First-principles data

crystal & case & theory & remark & result \\
\hline
ferroelectric Pca2_1 Hf$_{0.5}$Zr$_{0.5}$O$_2$(001) film sandwiched between Mo(110) electrodes under short-circuit conditions & 8 cation planes thick, ordered alloy, bcc Mo strained to fit the film, abrupt single-domain model, polarization counted from cubic fluorite, with 1/2 O added for each outermost cation at its top interface, polarized toward the top interface, planes counted from the interface that the polarization points away from & r2SCAN+rVV10 & not checked against measurements & density of states at the Fermi level in cation plane 1 0.10 per eV per cation; density of states at the Fermi level in cation plane 2 0.0063 per eV per cation; density of states at the Fermi level in cation plane 3 0.00032 per eV per cation; density of states at the Fermi level in cation plane 4 2.6e-05 per eV per cation; density of states at the Fermi level in cation plane 5 3.8e-05 per eV per cation; density of states at the Fermi level in cation plane 6 0.00052 per eV per cation \\
amorphous gallium-zinc oxide (1:2 Ga:Zn) & O atom (bonded to 1 Ga and 3 Zn; 3.58 Å from the defect) at interstitial H (charge +1; as a hydroxyl; nearest metals Ga at 2.4 Å, Zn at 2.4 Å, Zn at 2.4 Å, Zn at 2.7 Å and Zn at 2.9 Å) & HSE06 on r2SCAN geometries & such values missed their lab check; a learned potential made the glass; includes a lasting rearrangement of the glass & quadrupole coupling C_Q of ¹⁷O -2.77 MHz \\
O-site F dopant in a-InGaZnO$_4$ (270 K/ps quench) & Fermi level at the conduction band edge, reference states ½F$_2$ and ½O$_2$, oxygen site with original nearest neighbors Ga (1.82 Å) and In (2.14, 2.32 Å) & DFT (r2SCAN) & a learned potential made the glass; not checked against measurements; one site in one model & formation energy (charge +1) -1.19 eV \\
dissociative electron attachment to gas-phase CFClBr$_2$ yielding CFBr$_2$⁻ + Cl & - & B2GP-PLYP-D3(BJ)//ωB97X-D3(BJ) & not checked against measurements & thermochemical threshold energy at 0 K 0.83 eV \\